Simulation summary

ScPt₂Sn (P6₃/mmc, #194) / r2SCAN / theoretical density: 12.33 g/cc / energy above the convex hull of competing phases: 15 meV per atom / cohesive energy per atom: 5.67 eV atom⁻¹ / N(EF): 0.40 per eV per atom
silver deposited at 0.001 monolayers per second on the (100) face of silver at 190 K and −2% strain / VASP (PBE) / migration barrier over a descending step: 0.560 eV / log10 island density (cm^-2): 12.85 / fraction of the seed layer still exposed at 1 ML: 30.5 % / proportion of atoms entering the seed by place exchange: 0.0 %
GaAs doped to 10^20.1 cm⁻³ with zinc, grown at 700 °C in 10^−1 bar of hydrogen with the anion chemical potential a fraction 0.9 of the way from the anion-poor to the anion-rich limit, and subsequently annealed at 400 °C / VASP (PBEsol) (remark: in holes, at the solubility limit) / common logarithm of the doping limit per cubic centimetre: 20.64
ilmenite potassium metaantimonate / DD-RSH-CAM / calculated fundamental gap at the DD-RSH-CAM level: 6.50 eV